First-principles data

We ran rev-vdW-DF2 on out-diffusion of sulfur at the (0001) face of titanium (S coverage 1.9 nm⁻², lowest-energy subsurface site (depth ≤ 2.15 Å) → lowest-energy adsorption site) (remark: not checked against measurements; magnetic, but relaxed without spin; a whole plane shifted sideways, so it may depend on the slab's size; rough, as the saddle is mainly a motion of other atoms) and found that its ZPE correction to the activation energy is -0.02 eV and its kinetic prefactor (300 °C) is 7.2e+12 s⁻¹.